Simulation summary

Compound & Case & Theory & Remark & log10 of net reaction events per site per second at 150 °C, disregarding competing reactions & log10 of net reaction events per site per second at 250 °C, disregarding competing reactions & log10 of net reaction events per site per second at 350 °C, disregarding competing reactions \\
\hline
TiN (100), bare & reaction RuO4 → RuO4* (between the inhibitors) at a full inhibitor layer of benzotriazole (bound by benzotriazole → C6H4N3* + ½ H2; 5.0 per nm²), 1.78 nm² slab cell, gas phase at 10 Pa & transition-state theory on optB88-vdW//r2SCAN+rVV10 & not checked against measurements; from a constrained structure, not a true saddle; the adsorbed precursor is ionized, so this holds only at about one per cell; the top may be a constrained point on the way into the layer; with estimated vibrations & -29.2 & -23.5 & -19.6 \\
amorphous SiO$_2$ with 4.1 OH/nm² & reaction O-H* + Ru(tmm)(CO)3 → O-Ru(CO)3(tmm·H)* (Ru(tmm)(CO)3 = tricarbonyl(trimethylenemethane)ruthenium) at a full inhibitor layer of tris(dimethylamino)(methyl)silane (bound by SiMe(NMe2)3 + H* → SiC5H15N2* + C2H7N; 1.4 per nm²), less one molecule per cell,, 1.45 nm² slab cell, gas phase at 10 Pa & transition-state theory on rev-vdW-DF2//r2SCAN+rVV10 & not checked against measurements; one patch of a glass that a learned potential made; the product can fall back, so it assumes a further step that takes 1 s; the slab has a lower form; with estimated vibrations & -5.4 & -5.2 & -6.5 \\